scalar-relativistic ωB97M-V predicts that a pair of neutral Ti and Pd atoms in vacuum (state: lowest found, energy reference: free atoms) (remark: not checked against measurements) has an interaction energy at a separation of 0.6 Å of 974.1 eV, an interaction energy at a separation of 0.7 Å of 543.6 eV, an interaction energy at a separation of 0.8 Å of 311.0 eV, an interaction energy at a separation of 0.9 Å of 184.8 eV, an interaction energy at a separation of 1 Å of 113.1 eV and an interaction energy at a separation of 1.1 Å of 69.91 eV.
scalar-relativistic PBE0 gives a pair of neutral Ga and Tl atoms in vacuum (state: lowest found, energy reference: free atoms) (remark: not checked against measurements; lacks spin-orbit coupling, which matters here) an interaction energy at a separation of 1.1 Å of 133.2 eV, an interaction energy at a separation of 1.2 Å of 84.22 eV, an interaction energy at a separation of 1.3 Å of 53.71 eV, an interaction energy at a separation of 1.4 Å of 34.43 eV, an interaction energy at a separation of 1.5 Å of 22.06 eV and an interaction energy at a separation of 1.6 Å of 14.02 eV.
scalar-relativistic PBE0 gives a pair of neutral Co and Ba atoms in vacuum (state: lowest found, energy reference: free atoms) (remark: not checked against measurements) an interaction energy at a separation of 0.7 Å of 685.6 eV, an interaction energy at a separation of 0.8 Å of 407.7 eV, an interaction energy at a separation of 0.9 Å of 241.6 eV, an interaction energy at a separation of 1 Å of 144.3 eV, an interaction energy at a separation of 1.1 Å of 87.19 eV and an interaction energy at a separation of 1.2 Å of 53.12 eV.
scalar-relativistic Hartree-Fock predicts that a pair of neutral Li and Ag atoms in vacuum (state: lowest found, energy reference: free atoms) (remark: not checked against measurements) has an interaction energy at a separation of 0.8 Å of 71.15 eV, an interaction energy at a separation of 0.9 Å of 45.53 eV, an interaction energy at a separation of 1 Å of 29.15 eV, an interaction energy at a separation of 1.1 Å of 18.84 eV, an interaction energy at a separation of 1.2 Å of 12.40 eV and an interaction energy at a separation of 1.3 Å of 8.294 eV.
scalar-relativistic LDA predicts that an isolated pair of neutral Se and Rh atoms (lowest electronic state found, relative to the separate atoms) (remark: not checked against measurements) has an interaction energy at a separation of 0.7 Å of 709.8 eV, an interaction energy at a separation of 0.8 Å of 436.2 eV, an interaction energy at a separation of 0.9 Å of 272.1 eV, an interaction energy at a separation of 1 Å of 167.9 eV, an interaction energy at a separation of 1.1 Å of 101.7 eV and an interaction energy at a separation of 1.2 Å of 61.07 eV.
scalar-relativistic MP2 predicts that a pair of neutral Li and K atoms in vacuum (state: lowest found, energy reference: free atoms) (remark: not checked against measurements) has an interaction energy at a separation of 0.05 Å of 11633.6 eV, an interaction energy at a separation of 0.07 Å of 7421.6 eV, an interaction energy at a separation of 0.1 Å of 4421.1 eV, an interaction energy at a separation of 0.125 Å of 3125.2 eV, an interaction energy at a separation of 0.15 Å of 2327.4 eV and an interaction energy at a separation of 0.2 Å of 1433.0 eV.
scalar-relativistic LDA predicts that a pair of neutral Br and Tl atoms in vacuum (state: lowest found, energy reference: free atoms) (remark: not checked against measurements; lacks spin-orbit coupling, which matters here) has an interaction energy at a separation of 1.8 Å of 4.112 eV, an interaction energy at a separation of 2 Å of -1.202 eV and an interaction energy at a separation of 2.2 Å of -3.568 eV.
scalar-relativistic ωB97M-V predicts that a pair of neutral Fe and Ge atoms in vacuum (state: lowest found, energy reference: free atoms) (remark: not checked against measurements) has an interaction energy at a separation of 0.6 Å of 713.8 eV, an interaction energy at a separation of 0.7 Å of 427.1 eV, an interaction energy at a separation of 0.8 Å of 260.7 eV, an interaction energy at a separation of 0.9 Å of 159.2 eV, an interaction energy at a separation of 1 Å of 97.91 eV and an interaction energy at a separation of 1.1 Å of 60.62 eV.
scalar-relativistic PBE0 predicts that a pair of neutral Ni and W atoms in vacuum (state: lowest found, energy reference: free atoms) (remark: not checked against measurements; lacks spin-orbit coupling, which matters here) has an interaction energy at a separation of 1 Å of 135.3 eV, an interaction energy at a separation of 1.1 Å of 80.41 eV, an interaction energy at a separation of 1.2 Å of 47.69 eV, an interaction energy at a separation of 1.3 Å of 28.11 eV, an interaction energy at a separation of 1.4 Å of 16.34 eV and an interaction energy at a separation of 1.5 Å of 9.167 eV.
scalar-relativistic LDA predicts that an isolated pair of neutral Al and Co atoms (lowest electronic state found, relative to the separate atoms) (remark: not checked against measurements) has an interaction energy at a separation of 1.6 Å of 0.142 eV, an interaction energy at a separation of 1.8 Å of -2.148 eV and an interaction energy at a separation of 2 Å of -2.939 eV.
scalar-relativistic ωB97M-V predicts that an isolated pair of neutral Si and Ca atoms (lowest electronic state found, relative to the separate atoms) (remark: not checked against measurements) has an interaction energy at a separation of 1.6 Å of 7.049 eV, an interaction energy at a separation of 1.8 Å of 3.430 eV, an interaction energy at a separation of 2 Å of 1.695 eV, an interaction energy at a separation of 2.2 Å of 0.258 eV and an interaction energy at a separation of 2.4 Å of -0.728 eV.
scalar-relativistic MP2 gives a pair of neutral Nb and Mo atoms in vacuum (state: lowest found, energy reference: free atoms) (remark: not checked against measurements) an interaction energy at a separation of 0.45 Å of 3505.8 eV, an interaction energy at a separation of 0.5 Å of 2515.0 eV, an interaction energy at a separation of 0.6 Å of 1406.8 eV, an interaction energy at a separation of 0.7 Å of 841.6 eV, an interaction energy at a separation of 0.8 Å of 509.0 eV and an interaction energy at a separation of 0.9 Å of 302.4 eV.